First-principles data

With r2SCAN+rVV10, we obtain for Ta at the Mo site of a free-standing 2H-phase Janus MoSSe monolayer (remark: such values missed their lab check) a (+/0) thermodynamic transition level above the valence band edge of -0.24 eV, a (+/0) thermodynamic transition level below the conduction band edge of 1.91 eV, a (+1/0) transition level referenced to vacuum of -6.12 eV, a (0/−) thermodynamic transition level above the valence band edge of 0.52 eV, a (0/−) thermodynamic transition level below the conduction band edge of 1.14 eV and a (0/-1) transition level referenced to vacuum of -5.36 eV. With optB88-vdW//rev-vdW-DF2, we obtain for adsorbed Si3H8 + adsorbed Cl → adsorbed SiH3SiH2SiH2 + adsorbed HCl on Si-terminated TaSi2(10-12) (remark: the same calculation in rev-vdW-DF2 missed its lab check; only an estimate, as no saddle converged) an activation energy relative to the separately adsorbed reactants of 0.66 eV. Calculations on the gas-phase reaction CH3N(CH3)CH2C(CH3)O → CH3C(CH2)O + N(CH3)2 with rev-vdW-DF2//PBE0-D3(BJ) (remark: not checked against measurements) yield a ΔH_298K of reaction of 288.3 kJ/mol. With DFT (r2SCAN), we obtain for L21 Zn2AuAg (remark: not checked against measurements) a Fermi surface area (both spin channels included) of 35.9 Å⁻², a Fermi velocity averaged over the Fermi surface of 15.1 ×10⁵ m/s and an electronic density of states at the Fermi energy, N(E_F) of 0.231 states/(eV atom). With r2SCAN+rVV10, we obtain for single Pt atom on freestanding monolayer h-BN with a divacancy (at the saddle point for penetration through the sheet) an E_def of the sheet of 1.47 eV. Calculations on the etch step (*N)2(*NH)HfF + H2O(g) → (*N)2HfF(OH)···*NH2 (H2O adding across the Hf-N back bond (to *NH); Hf in place of the reacting Si atom; the site also has a dative bond to *NH) on β-Si3N4(0001) with 6.0 NH2 and 6.0 NH per nm² (1.50 nm² cell) with r2SCAN+rVV10 (remark: this method missed its lab check on barriers) yield a barrier height ΔE‡ above the adsorbed pre-reaction complex of 0.47 eV, a barrier height relative to the separated reactants of -0.35 eV and a reverse activation energy of 0.77 eV. Calculations on the third transition state in the aqueous oxidation of the Si-Sn bond of Si(OH)3-SnH3 (a cluster model of SiGeSn) by H2O2 (3 further explicit waters, etchant at 1 mol/L, multistep oxidation; at this point: Sn-O forms, O-O breaks and H transfer) with ωB97M-V/SMD//B3LYP-D4 yield a charge of the central Si in Knizia's intrinsic atomic orbital scheme of 1.96 e and an intrinsic atomic orbital (IAO) charge of the departing tin of -0.14 e. With PBEsol ΔSCF on r2SCAN+rVV10 geometries, we obtain for a surface Cu atom (bonded to 9 Cu, and to Ge of the adsorbate; level with the adsorbate-free surface's top heavy atom) beside reacted GeF4 (split into F3Ge (on Cu) and F (on Cu)) on bare Cu(111) (coverage 1.14 per nm²) (remark: its lab check passed, but had no case like this; other products may be lower) an E_B(Cu 2p3/2) (E_F = 0, calibrated to one experimental line) of 933.09 eV and a Cu 2p3/2 CLS relative to the substrate component of 0.28 eV. With B3LYP-D4/C-PCM with 12 explicit outer waters, we obtain for C5H5N dissolved in water (singlet; ligand, in any protonation state: pyridine) an average number of H-bonds donated to outer-shell waters of 0.0 and a mean number of H-bonds accepted by the solute from the outer waters of 1.3. With transition-state theory on HSE06-D3(BJ)//r2SCAN+rVV10, we obtain for the reaction O-H* + WOCl4 → O-WOCl3* + HCl on amorphous Al2O3 with 7.2 OH per nm² (1.11 nm² cell, gas at 10 Pa) (remark: not checked against measurements; one patch of a glass that a learned potential made; other bonds change too; the slab has a lower form) an activation energy from the local Arrhenius slope for gaseous product desorption at 250 °C of 0.43 eV and a log10[k_des(product) (s⁻¹)] at 250 °C of 10.1. Calculations on CoCp(CO)2 adsorbed on hydroxylated monoclinic ZrO2(-111), with 4.5 bridging OH per nm² (coverage 0.75 per nm², intact) with RPBE-D3//r2SCAN+rVV10 (remark: not checked against measurements) yield an E_slab+ads − E_slab − E_ads,free of -0.69 eV. Calculations on the gas-phase reaction TiCl3(NHEt) → TiCl3 + NHEt with ωB97M(2)//PBE0-D3(BJ) (remark: not checked against measurements) yield a bond dissociation energy at 298 K (as an enthalpy) of 328.8 kJ/mol. Calculations on a La dopant on a Hf site adjacent to H at an interstitial site in monoclinic HfO2 [P2_1/c] (charge -1, spin 1/2, about C1 symmetry, nucleus: La with 7 O at 2.24 to 2.48 Å and 1 H at 2.83 Å, part of the defect, 3.51 Å from the atom with the most spin) with DD-PBE0 on HSE06 geometries (remark: this charge is never the stable one) yield a Voronoi spin population of the atom of 0.004 electrons. Calculations on an isolated neutral Ca–Au atom pair (head-on approach along the lowest potential curve found, at the stated c.m. energy) with scalar-relativistic Hartree-Fock (remark: not checked against measurements) yield a distance of closest approach r_0 at E = 1 eV of 2.112 Å, a distance of closest approach r_0 at E = 3 eV of 1.963 Å, a distance of closest approach r_0 at E = 10 eV of 1.688 Å, a distance of closest approach r_0 at E = 30 eV of 1.407 Å, a distance of closest approach r_0 at E = 100 eV of 1.110 Å and a distance of closest approach r_0 at E = 300 eV of 0.865 Å. With DFT (r2SCAN), we obtain for La-doped wurtzite AlN with La on 8.33% of cation sites ((0001) film, -3% biaxial strain, one Al44La4N48 SQS) (remark: not checked against measurements) a static relative permittivity ε_r normal to c at constant strain of 9.08 and a static dielectric constant parallel to c at constant strain, ε_∥^S of 10.97. Calculations on CHNHC* on Ir(111) with RPBE//rev-vdW-DF2 (remark: the same calculation in rev-vdW-DF2 missed its lab check) yield a formation energy referenced to gas-phase CH4, NH3 and H2 of 3.71 eV. With transition-state theory on r2SCAN+rVV10, we obtain for the reaction Si-O + HBr → Si-Br + H-O of one molecule with one Si-O bond in glassy phosphosilicate network of composition Si32P4O74 with 0.125 P atoms per Si (scission of a representative 1.61 Å bond, with 4 O around the attacked silicon and 2 Si subtending 158° at the leaving oxygen) (remark: not checked against measurements; the glass is a bond-switching model; no tunnelling or back reaction) a log10 of the attempt frequency in s⁻¹ at 25 °C, including the zero-point energy factor of 11.1, a log10 rate coefficient (s⁻¹, molecule already at the bond, 400 °C) of -4.1, a base-10 logarithm of the per-bond reaction rate in s⁻¹ under equilibrium with the gas phase (p = 1 bar, T = 400 °C) of -10.4, a log10 of the attempt frequency in s⁻¹ at 400 °C, including the zero-point energy factor of 11.6, a log10 rate coefficient (s⁻¹, molecule already at the bond, 900 °C) of 2.7 and a base-10 logarithm of the per-bond reaction rate in s⁻¹ under equilibrium with the gas phase (p = 1 bar, T = 900 °C) of -3.8. With rev-vdW-DF2//r2SCAN+rVV10, we obtain for (dimethylamino)trimethylsilane adsorbed on chlorine-functionalized SiO2(101) in the α-cristobalite phase with 4.9 Cl per nm² (in-plane cell area 1.63 nm²) (remark: not checked against measurements) an energy of molecular adsorption, with negative values meaning bound of -0.38 eV. Calculations on Br-atom loss on electron ionization of gaseous WBr3 (products: WBr2⁺ + Br + 2 e⁻) with r2SCAN-D4//ωB97X-D3(BJ) (remark: not checked against measurements) yield an E_th (thermochemical, 0 K) of 11.65 eV. With scalar-relativistic CCSD(T), we obtain for an isolated neutral O–Ca atom pair (lowest-energy state found, with respect to the isolated atoms) (remark: not checked against measurements; less sure, as one determinant describes the pair poorly) a potential energy of interaction with the atoms 0.8 Å apart of 73.55 eV. Calculations on gaseous BH2(AsH3) (name: (arsine)dihydridoboron) with PBE0-D3(BJ)//ωB97X-D3(BJ) (remark: not checked against measurements) yield a vertical detachment energy of the rearranged negative ion of 3.17 eV. With CCSD(T)//ωB97X-D3(BJ), we obtain for the gas-phase dissociative electron attachment e⁻ + SnHCl3 → SnCl3⁻ + H (remark: not checked against measurements) an E_th (thermochemical, 0 K) of -1.14 eV. With RPBE, we obtain for diffusion of the Ru(Ti)-V(Ti) complex in alpha-Ti (path: the lowest for long-range travel) (remark: a rival form or path lies close; the same calculation in PBEsol missed its lab check) a lowest principal value of the migration dipole tensor, P_saddle − ⟨P_ground⟩ with the ground state averaged over its orientations (positive when it dilates the lattice) of -4.0 eV, a middle eigenvalue of ΔP = P_saddle − ⟨P_ground state⟩, with ⟨ ⟩ the average over orientations (positive for lattice expansion) of 0.7 eV and a largest eigenvalue of ΔP_ij = P_ij(saddle) − ⟨P_ij(ground state)⟩ averaged over orientations (positive for lattice expansion) of 3.3 eV. Calculations on the gas-phase dissociation HfCpF2 → HfF2 + Cp with CCSD(T)//ωB97X-D3(BJ) (remark: not checked against measurements; the spin-orbit correction may lower a closed shell slightly too much) yield a bond strength (BDE, 0 K) of 4.19 eV. Calculations on the reaction WO2Cl2* + Si* → WO2Cl* + SiCl* on the W(110) surface with harmonic transition-state theory on r2SCAN+rVV10//rev-vdW-DF2 (remark: the same calculation in rev-vdW-DF2 missed its lab check on barriers; a pose with a barely broken bond is lower) yield a lg(k_f/s⁻¹) at 200 °C, site-normalised, unit coverages of 5.5, a lg(k_f/s⁻¹) at 300 °C, site-normalised, unit coverages of 6.8 and a lg(k_f/s⁻¹) at 400 °C, site-normalised, unit coverages of 7.7. Calculations on the surface reaction C2H6_ads → C2H5_ads + H_ads on NiAl(110), Al/Ni termination with rev-vdW-DF2 (remark: this method missed its lab check) yield a forward barrier E_a,fwd, referenced to the adsorbed reactant of 1.31 eV and an E_TS relative to the gas-phase reactant of 1.11 eV. With ωB97M-V//ωB97X-D3(BJ), we obtain for the gas-phase dissociative electron attachment e⁻ + ScCl2(OMe) → ScCl(OMe)⁻ + Cl (remark: not checked against measurements) an E_th (thermochemical, 0 K) of 4.22 eV. Calculations on Pt_6 cluster on TiN(111) with O at 100% of the next-layer N sites (most favorable stacked or standing-up configuration) with r2SCAN+rVV10 (remark: an idealized termination) yield a shortest Pt-Pt internuclear distance in the cluster of 2.39 Å, a shortest distance to a surface O atom of 2.05 Å, a cluster net charge from Bader analysis of 0.43 e, a Hirshfeld net spin population N↑ − N↓ of the cluster of 1.8 μB and an E_adh, frozen free-cluster reference (positive = bound) of 4.20 eV. Calculations on the gas-phase dissociative ionization e⁻ + GeHMeCl → GeHCl⁺ + CH3 + 2 e⁻ with PBE0-D3(BJ)//ωB97X-D3(BJ) (remark: not checked against measurements) yield an E_th (thermochemical, 0 K) of 11.11 eV. With HSE06 (relaxed in HSE06), we obtain for F_i in a-In-Zn-O (In:Zn = 2:1) (site where it relaxes to a fluoride ion in charge state -1, F coordinated to two In atoms at 2.19 and 2.22 Å, E_F at the CBM, relative to ½F2) (remark: a learned potential made the glass; not checked against measurements; one site in one model; the glass itself moved as HSE06 relaxed it) a formation energy of the defect in the -1 charge state of -2.65 eV. Calculations on hydroxylated β-Ga2O3(010), with 5.8 terminal OH and 5.8 bridging OH per nm², after adsorbing 0.7 HF per nm² (1.37 nm² cell) with r2SCAN+rVV10 (remark: from a provisional projection) yield an average Ga-O back-bond ICOHP before surface modification (bonds that stay intact, surface Ga that receives 1 added F) of -4.88 eV and a bond-averaged ICOHP for intact back bonds from surface Ga with 1 added F to neighboring O, after modification of -4.96 eV. Calculations on an O atom (bonded to 3 In and 1 Zn; 2.81 Å from the defect) at an O vacancy (charge 0; the missing O was bonded to 2 In and 1 Zn; nearest metals Zn at 1.7 Å, In at 1.9 Å, In at 2.1 Å, In at 3.3 Å and Zn at 3.5 Å) in amorphous In-Ga-Zn-O (In:Ga:Zn = 2:1:3) with HSE06 on r2SCAN geometries (remark: such values missed their lab check; a learned potential made the glass; it may ionize in a larger cell) yield an electric quadrupole coupling constant C_Q of the O-17 nucleus of -1.16 MHz.